First-principles data

* Li2O2Zn [#216]: r²SCAN magnetic moment 0.00 Bohr magnetons per atom
* Janus SnSeS [P3m1]: r2SCAN+rVV10 magnetic moment 0.00 Bohr magnetons per atom
* Co3LiRh4 [#229]: r²SCAN magnetic moment 1.35 Bohr magnetons per atom
* Al3Co3Cr2O12 [#146]: r2SCAN+U magnetic moment 0.30 Bohr magnetons per atom
* Cs2H6InLi [#166]: r²SCAN magnetic moment 0.00 Bohr magnetons per atom
* lithium metaborate [#155]: r²SCAN magnetic moment 0.00 Bohr magnetons per atom
* CsF6NaTh [#38]: HSE06 magnetic moment 0.00 Bohr magnetons per atom
* B2CaIrRh2 [#65]: r²SCAN magnetic moment 0.00 Bohr magnetons per atom
* AgK2S4Sb [#82]: r²SCAN magnetic moment 0.00 Bohr magnetons per atom
* CsMgBi [P63/mmc]: PBE magnetic moment 0.00 Bohr magnetons per atom
* cobalt silicofluoride [#149]: r2SCAN+U magnetic moment 0.00 Bohr magnetons per atom
* Li2S3Sn [#12]: HSEsol magnetic moment 0.00 Bohr magnetons per atom
* Cu2O3Sr [#123]: r²SCAN magnetic moment 0.11 Bohr magnetons per atom
* NiMnF6 [C2/m]: r2SCAN+U magnetic moment 0.62 Bohr magnetons per atom [measured: NiMnF6 (LiSbF6 type, R-3): saturation moment per atom 0.569 μB (4.2 K, magnetization vs 1/H)]
* TbCoH3 [Pm-3m]: PBE (remark: 4f moments left out) magnetic moment 0.00 Bohr magnetons per atom
* layered perovskite F4MgRb2: r2SCAN+rVV10 magnetic moment 0.00 Bohr magnetons per atom
* ClO5RbRu2 [#8]: r2SCAN+rVV10 magnetic moment 0.00 Bohr magnetons per atom
* Co10Ge5Mn4Ta [#166]: r²SCAN magnetic moment 1.15 Bohr magnetons per atom
* CrVO4-type vanadium(III) orthophosphate: r²SCAN magnetic moment 0.00 Bohr magnetons per atom
* bismuth oxyselenide [#147]: r2SCAN+D4 magnetic moment 0.00 Bohr magnetons per atom
* BCu3Se3 [#146]: r²SCAN magnetic moment 0.00 Bohr magnetons per atom
* K8Te7 [#187]: PBE magnetic moment 0.00 Bohr magnetons per atom
* AuEu2HPd5 [#38]: r²SCAN (remark: the magnetic order is undecided) magnetic moment 0.00 Bohr magnetons per atom
* B2BaHfO6 [#166]: r²SCAN magnetic moment 0.00 Bohr magnetons per atom